With r2SCAN+rVV10, we obtain for Sr₆Bi₂AsP (No. 14) a calculated band gap of 1.02 eV.